Q: What does r2SCAN + SOC give for Fr4O5Te [I4]?
A: The r2SCAN gap with the coupling is 2.15 eV.